{"compound": "NiCu", "space_group": "R-3m", "system": "Co-on-Ni substitution (Co(Ni)) (next to 3 Cu and 9 Ni), 6.25% Co", "method": "DFT (PBEsol)", "remark": "doubtful: the k-mesh, or the interpolation on it, may be too coarse", "total magnetization of the cell [μB]": 4.895}